Simulation summary

Crystal; Space group; Case; Functional; Remark; Result; lab value
intermetallic BaBi3; Pm-3m, #221; -; r2SCAN, intrinsic part, bands filled at 300 K; -; "r2SCAN spin Hall conductivity with spin polarization parallel to the spin current 0 ħ/e S/cm; spin Hall conductivity σ_SH from the r2SCAN meta-GGA 530 ħ/e S/cm"; -
NdIrGe; Pnma; (101) surface; r2SCAN; -; work function Φ 2.6 eV; -
sodium metaphosphate; P2_1/c, #14; -; HSE06; -; calculated band gap 7.2 eV; -
Ga2BiP; I-42d; temperature: 300, grain: 20, mass of: Bi, mass: 127.6; Boltzmann equation in the hybrid HSE06, with Bi's mass set to 127.6; k-mesh untested; "average lattice thermal conductivity at 300 K from the Boltzmann transport equation (HSE06, mass of one element changed) 15.91 W m⁻¹ K⁻¹; κ_L along the highest-κ_L direction with one element's mass modified (BTE, HSE06, 300 K) 16.97 W m⁻¹ K⁻¹; smallest principal value of the HSE06 BTE lattice thermal conductivity tensor at 300 K with the mass of one element artificially altered 13.78 W m⁻¹ K⁻¹; ratio of maximum to minimum directional lattice thermal conductivity at 300 K from the Boltzmann transport equation with HSE06 and a modified atomic mass for one element 1.23; average κ_L without isotope scattering at 300 K (HSE06 BTE, one element's mass modified) 16.24 W m⁻¹ K⁻¹; κ_lat(300 K) along the a axis from the BTE with HSE06 force constants and mass substitution on one element 16.97 W m⁻¹ K⁻¹"; -
Sc4SbTe3; P63/mmc; -; r2SCAN; -; V/N 26 A^3/atom; -
potassium magnesium telluride K6MgTe4; P6_3mc, #186; -; r2SCAN+rVV10; -; "ρ_calc 2.95 g cm⁻³; formation energy with respect to competing phases -27 meV atom⁻¹; E_coh per atom 2.82 eV/atom"; -
Ti6CO2; P-31m; -; r2SCAN; -; "r2SCAN Fermi-surface spread of the superconducting gap Δ_k, including any spin-orbit correction 19 %; clean-limit λ_L (r2SCAN, SOC-corrected where applicable) 95 nm; ξ_0 (clean limit, r2SCAN + any SOC correction) 10 nm; λ⟨ω²⟩ (r2SCAN, with any SOC correction) 871 meV²; logarithmically averaged phonon energy ħω_log 23.3 meV"; -
ordered AgIn0.5Ga0.5S2; I-4, #82; temperature: 600, bands: hse06, doping: 19; Boltzmann transport at a constant relaxation time (r2SCAN's bands fitted to HSE06's, with spin-orbit coupling); -; "CRTA Seebeck coefficient α at n_h = 10¹⁹ cm⁻³ and T = 600 K 489 μV/K; hole conductivity effective mass at 600 K and a carrier concentration of 10¹⁹ cm⁻³ 1.26 m_e; Fermi surface complexity factor at a hole concentration of 10¹⁹ cm⁻³ and 600 K 2.4; maximum p-type power factor at 600 K (τ = 10 fs) 35.2 μW/(cm K²); doping-optimized p-type power factor along the most favorable axis at 600 K for a 10 fs scattering time 37.5 μW/(cm K²); p-type PF_best/PF_worst at 600 K and the optimal doping for the best axis 1.2"; -
Sb3O4Cl; P2/c; -; r2SCAN+rVV10; -; bulk modulus B 43 GPa; -
Cu2SiTe3; Cc; -; r2SCAN+rVV10; -; "ρ_calc 5.80 g cm⁻³; formation energy with respect to competing phases 21 meV atom⁻¹; E_coh per atom 3.51 eV/atom"; Cu2SiTe3 (cubic): density 5.47 g/cm³ (possibly tetragonal)
strontium lutetium bismuth oxide Sr2LuBiO6; P2_1/c, #14; -; the Bethe-Salpeter equation for an X-ray absorption spectrum (on r2SCAN's bands); at one of O's 3 sites; O K-edge XANES first-peak cross section (BSE) 1.52 Mb; -
vanadium molybdenum oxide V3MoO6; R32, #155; -; r2SCAN+rVV10; -; "ρ_calc 5.63 g cm⁻³; formation energy with respect to competing phases 32 meV atom⁻¹; E_coh per atom 6.27 eV/atom"; -
gamma-tin(IV) nitride; -; gap: HSE06, wavelength: 193, period: 100, width: 30, height: 100; r2SCAN+rVV10 with the gap of HSE06, with independent particles; -; "Re(ñ) of the film at 193 nm 2.87; k (film, λ = 193 nm) 0.97"; -
manganese vanadium oxide Mn2V3O8; P6_3mc, #186; temperature: 300; Boltzmann equation in r2SCAN+rVV10; -; "average frequency-normalised phonon linewidth at 300 K (Boltzmann transport, r2SCAN) 2.95 %; wave-like tunneling fraction of the lattice thermal conductivity at 300 K from the Boltzmann transport equation with r2SCAN 12.47 %"; -
Cu4GeO4; P4_2/n, #86; -; r2SCAN; -; magnetic moment 0.0 Bohr magnetons per atom; -
Bi2OS2; P4/nmm, #129; (001) slab; r2SCAN+rVV10; -; surface energy 0.3 J m-2; -
ZnAlAsSe; R3m, #160; -; HSE06; -; "N_v*K* for holes (HSE06) 1.1; smallest eigenvalue of the HSE06 hole effective mass tensor 0.38 m_e; HSE06 hole effective mass along the heaviest direction 1.53 m_e; smallest HSE06-calculated vertical energy distance from the hole band to the next band near the VB edge 0.08 eV; assured HSE06 complexity factor for holes 1.1; assured valence-band density of states effective mass at the HSE06 level 0.53 m_e"; -
Mn5Si3-type Zr5Si3; P63/mcm; -; r2SCAN; -; "λ × mean-squared phonon energy 137 meV²; Allen-Dynes logarithmic average frequency ω_ln (r2SCAN, any SOC correction included) 20.1 meV"; -
Bi2MoO6; Aea2; -; HSE06; -; magnetic moment 0.0 Bohr magnetons per atom; -
ordered Ta0.5Nb0.5C; R-3m, #166; (10-14) slab; r2SCAN; -; work function Φ 3.6 eV; -
LaGeBi; Cmcm, #63; -; r2SCAN; -; "width of the spectral range with hyperbolic behavior 0.28 eV; C* 4; CIELAB L* 75; a* value 4; CIELAB b* -1; lowest plasma energy E_p over electric-field directions 1.70 eV"; -
zirconium niobium nitride ZrNbN; P4/nmm, #129; (110) slab; r2SCAN; -; work function Φ 3.7 eV; -
TmCuSe2; P3m1; -; r2SCANh; -; ΔE_f -1.5 eV/atom; -
aluminum monosulfide; R3m, #160; (0001) slab; r2SCAN; -; surface energy 0.0 J m-2; -
calcium tin antimonide CaSn2Sb2; R-3m, #166; -; r2SCAN+rVV10; -; "shear modulus 30 GPa; Young's modulus 72 GPa"; -
Cu2Al2TeS3; C2; temperature: 600, carriers: holes, doping: 19; r2SCAN; -; input longitudinal modulus for the AMSET calculation 123 GPa; -
magnesium titanium nitride MgTi4N2; Cmcm, #63; -; r2SCAN; the magnetic order is undecided; "maximum local moment m_max 0.25 μ_B; magnetisation μ_0M 0.00 T; spin polarization ratio at the Fermi energy (absolute value) 0.00 %; energy by which FM order is favored over the best competing order -4 meV per magnetic atom"; -
Ta2Ru5SiB2; P4/mbm, #127; -; r2SCAN, with independent particles; -; "k (film, λ = 248 nm) 2.89; Re(ñ) of the film at 248 nm 2.64"; -
magnesium zinc nickel oxide Mg30ZnNiO32; P4/mmm, #123; -; r2SCAN+U; -; "shear modulus 132 GPa; Young's modulus 314 GPa"; -
calcium zinc oxide Ca3ZnO; Pm-3m, #221; -; r2SCAN, harmonic; -; "highest optical phonon frequency at the Gamma point calculated with r2SCAN without LO/TO splitting 287 cm^-1; largest-magnitude imaginary frequency in the r2SCAN phonon spectrum (shown as negative, 0 if none) -38 cm^-1; lowest Γ-point optical phonon frequency (r2SCAN, negative if imaginary) 101 cm^-1; maximum phonon energy ħω_max (r²SCAN) 345 cm^-1; lowest phonon frequency at cell-doubling wave vectors from r2SCAN (negative values denote imaginary modes) -38 cm^-1"; -
Ga(NH3)2F3; C2/m, #12; -; the Bethe-Salpeter equation for an X-ray absorption spectrum (on r2SCAN's bands); -; N K-edge XANES first-peak cross section (BSE) 4.43 Mb; -
ZnSnAsP; I2_12_12_1, #24; -; perturbation theory (r2SCAN); -; ε_inf specified in the AMSET settings 11.9; -